DFT results

Q: What does r²SCAN+rVV10 give for 1-hexyne adsorbed on clean Cu(111) (cell footprint 0.88 nm²)?
A: The nearest-neighbour distance from the molecule's C to surface Cu is 2.02 Å, the adsorption-induced strain of the molecule's most stretched C–C bond is 14 % and the Bader net charge of the adsorbate is -0.70 e.